Computed values

crystal  symmetry  case  method  result
cubic BaO3Zr  -  -  HSE06+D3  net spin moment 0.00 μ_B/atom
tetragonal Au2O4Sr  I4_1/a  -  Boltzmann equation in r²SCAN  lattice thermal conductivity (κ_xx + κ_yy + κ_zz)/3 at room temperature in r2SCAN 14.69 W/m-K
hexagonal NaNbSTe  P6_3mc  -  DFT-HSE06  calculated energy gap 0.81 eV
orthorhombic BeCl4Tl2  Pnma  -  r²SCAN, of the electrons alone, at long wavelengths  birefringence 0.032; n 1.927
triclinic Na2O9Te4  P-1  -  phonons at Γ and the response to a field (r²SCAN)  static dielectric constant ε_s (AMSET input) 17.6; effective polar phonon energy 44 meV
columbite-type MgNb2O6  -  gap: HSE06, wavelength: 589, thickness: 500  r²SCAN+rVV10 with independent particles and HSE06's gap, at 589 nm  n at 589 nm (for ħω < direct E_g) 2.21; birefringence Δn at 589 nm for a photon energy below the direct gap 0.112
Sc2MgH2  I4/mmm  -  DFT-r2SCAN  mean atomic volume 14.6 A^3/atom
Ba3SnSi2O9  C2/c  -  r²SCAN+rVV10  mean atomic volume 17.8 A^3/atom
K3PtH6  P-3m1  -  DFT-r2SCAN  highest Γ-point phonon frequency without LO–TO splitting 2071 1/cm; frequency of the lowest-lying optical mode 31 1/cm; frequency of H vibrating in phase with its periodic images 1261 1/cm
orthorhombic Cu2Lu2Pb  Cmmm  -  r²SCAN+rVV10  mean atomic volume 20.2 A^3/atom
rhombohedral Al2CuHo  R-3m  -  phonons alone in r²SCAN, at 300 K  electron λ_mfp (300 K, r2SCAN) 5.2 nm
orthorhombic K2P2S6  Immm  -  DFT-r2SCAN  mean atomic volume 26.5 A^3/atom
MgO  -  -  DD-r²SCANH  DD-r²SCANH direct–fundamental gap difference E_g,dir − E_g 0.00 eV
orthorhombic AlGeY  Cmcm  -  DFT-PBEsol  thermal pressure coefficient at room temperature (PBEsol) 3.22 MPa/K
hexagonal HfOsSi  P-62m  -  rev-vdW-DF2  mean atomic volume 15.7 A^3/atom
orthorhombic NbPZr  Pnma  -  DFT-r2SCAN  solar absorptance of a flat surface 44 %; plasmonic figure of merit −ε′/ε″ at 633 nm 0.00; spectral reflectance at 633 nm 55 %